DFT results

GeSiN2O in Cc, +1.5% biaxial strain in the (001) plane, other dimensions held; GGA-PBEsol; energy relative to the unstrained cell 4.535 meV/atom; mean in-plane stress, positive in tension 3.906 GPa
WTiCN in P$\bar{3}$m1, No. 164, -0.75% biaxial strain in the (0001) plane; r²SCAN (remark: doubtful: it includes the strain energy of another functional's geometry); energy relative to the unstrained cell 6.783 meV/atom
HfTa2Nb2N5 in I4mm, -1.6% biaxial strain in the (001) plane; MACE-MPA-0 (machine-learned potential); energy relative to the unstrained cell 11.34 meV/atom; mean in-plane stress, positive in tension -10.62 GPa
ScGe$_{2}$SbTe$_{5}$ in P3m1, No. 156, +3.6% uniaxial strain along [11-20], other dimensions held; rev-vdW-DF2; energy relative to the unstrained cell 8.771 meV/atom; uniaxial stress, positive in tension 2.616 GPa
Mo2IrCo in P3m1, +1% biaxial strain in the (0001) plane, other dimensions held; PET-OMat-S (machine-learned potential); energy relative to the unstrained cell 4.852 meV/atom; mean in-plane stress, positive in tension 5.406 GPa
β-FeSO$_{4}$, +2% uniaxial strain along [001]; MACE-MPA-0 (machine-learned potential); energy relative to the unstrained cell 0.882 meV/atom; uniaxial stress, positive in tension 1.117 GPa
AlB2-type ScB$_{2}$, -1% uniaxial strain along [1-100]; MACE-MPA-0 (machine-learned potential); energy relative to the unstrained cell 1.440 meV/atom; uniaxial stress, positive in tension -4.622 GPa
SiO2 in P6222, +2.4% biaxial strain in the (10-10) plane; SevenNet-0 (machine-learned potential); energy relative to the unstrained cell 10.31 meV/atom; mean in-plane stress, positive in tension 4.894 GPa
SiGe5N8 in Pm, +0.75% shear strain between [010] and [001]; PET-MAD-S 1.6+D3(BJ) (machine-learned potential); energy relative to the unstrained cell 0.157 meV/atom; shear stress 0.568 GPa
Ba$_{2}$ZrTiO$_{6}$ in Fm$\bar{3}$m, No. 225, +1% uniaxial strain along [001]; GGA-PBE (remark: doubtful: it includes the strain energy of another functional's geometry); energy relative to the unstrained cell -1.215 meV/atom
Mg7Ta in Fm-3m, +3% uniaxial strain along [001]; MACE-MPA-0 (machine-learned potential); energy relative to the unstrained cell 1.783 meV/atom; uniaxial stress, positive in tension 0.969 GPa
BaCaZr$_{2}$O$_{6}$ in Imm2, No. 44, +4.5% shear strain between [001] and [010]; PET-OMat-S+D3(BJ) (machine-learned potential); energy relative to the unstrained cell 7.180 meV/atom; shear stress 3.632 GPa
MoAg in P4/mmm, No. 123, -1.2% biaxial strain in the (001) plane; LDA (remark: doubtful); energy relative to the unstrained cell 5.942 meV/atom
La$_{3}$Sc$_{3}$Tl$_{2}$C$_{2}$ in P$\bar{4}$m2, No. 115, -1.5% biaxial strain in the (001) plane; PET-OMat-S (machine-learned potential); energy relative to the unstrained cell 4.172 meV/atom; mean in-plane stress, positive in tension -1.911 GPa
In$_{3}$Sb$_{3}$SeTe$_{8}$ in Cm, No. 8, +0.8% biaxial strain in the (001) plane; PET-OMat-S+D3(BJ) (machine-learned potential); energy relative to the unstrained cell 0.660 meV/atom; mean in-plane stress, positive in tension 0.434 GPa
Ga$_{2}$Al$_{2}$Sb$_{3}$P in P3m1, No. 156, +3% biaxial strain in the (0001) plane, other dimensions held; HSE06 (remark: doubtful: it includes the strain energy of another functional's geometry); energy relative to the unstrained cell 18.35 meV/atom
Rb$_{6}$ClBr$_{5}$ in C2/m, No. 12, +0.5% biaxial strain in the (100) plane; MACE-MPA-0 (machine-learned potential); energy relative to the unstrained cell 0.183 meV/atom; mean in-plane stress, positive in tension 0.162 GPa
BiSbSe3, sheet, +4% biaxial strain in its plane; PBE+D3(BJ); energy relative to the unstrained cell 23.34 meV/atom; mean in-plane stress, positive in tension 3.067 N/m
GaNbS$_{4}$ in P2/m, No. 10, -0.5% biaxial strain in the (100) plane; PBE+D3(BJ); energy relative to the unstrained cell 0.623 meV/atom; mean in-plane stress, positive in tension -0.832 GPa
Ga3NO3 in P63/m, +0.5% biaxial strain in the (0001) plane; GFN1-xTB (tight binding); energy relative to the unstrained cell 0.421 meV/atom; mean in-plane stress, positive in tension 0.939 GPa
W$_{2}$MoSi$_{6}$ in C222, No. 21, -1% biaxial strain in the (001) plane; PET-OMAD-S (machine-learned potential); energy relative to the unstrained cell 3.349 meV/atom; mean in-plane stress, positive in tension -4.126 GPa
α-Ti in P63/mmc, +1.5% uniaxial strain along [1-100]; PET-OMAD-S (machine-learned potential); energy relative to the unstrained cell 1.352 meV/atom; uniaxial stress, positive in tension 1.389 GPa
Ga$_{2}$CS in P3m1, No. 156, +3% biaxial strain in the (0001) plane; GGA-PBE; energy relative to the unstrained cell 20.96 meV/atom; mean in-plane stress, positive in tension 6.442 GPa
Cu3AsSe4 in I-42m, -0.75% uniaxial strain along [001]; PET-OMat-S (machine-learned potential); energy relative to the unstrained cell 0.153 meV/atom; uniaxial stress, positive in tension -0.296 GPa
LiAgF$_{2}$ in R$\bar{3}$m, No. 166, -3% uniaxial strain along [1-100]; RPBE; energy relative to the unstrained cell 1.281 meV/atom; uniaxial stress, positive in tension -1.436 GPa
Pb$_{2}$TeS in R$\bar{3}$m, No. 166, +2% uniaxial strain along [11-20], other dimensions held; GGA-PBEsol; energy relative to the unstrained cell 2.921 meV/atom; uniaxial stress, positive in tension 1.684 GPa
MgZn$_{3}$O$_{4}$ in P3m1, No. 156, +0.5% biaxial strain in the (0001) plane; GGA-PBEsol; energy relative to the unstrained cell 0.254 meV/atom; mean in-plane stress, positive in tension 1.032 GPa
ZrTi3N4 in Cmmm, +1.6% biaxial strain in the (001) plane; GFN1-xTB (tight binding); energy relative to the unstrained cell 6.988 meV/atom; mean in-plane stress, positive in tension 6.763 GPa
Cd4SSe2Te in P3m1, -0.5% biaxial strain in the (0001) plane; GGA-PBE; energy relative to the unstrained cell 0.435 meV/atom; mean in-plane stress, positive in tension -0.380 GPa
GaAl$_{2}$PAs$_{2}$ in I$\bar{4}$m2, No. 119, +2% biaxial strain in the (001) plane; GFN1-xTB (tight binding); energy relative to the unstrained cell 4.640 meV/atom; mean in-plane stress, positive in tension 1.628 GPa
SnSi7 in Pm, -1% biaxial strain in the (001) plane; GFN1-xTB (tight binding); energy relative to the unstrained cell 2.293 meV/atom; mean in-plane stress, positive in tension -1.589 GPa
BaNi$_{2}$As$_{2}$ in C2/m, No. 12, -1% biaxial strain in the (001) plane; CHGNet 0.3.0 (machine-learned potential); energy relative to the unstrained cell 0.890 meV/atom; mean in-plane stress, positive in tension -0.705 GPa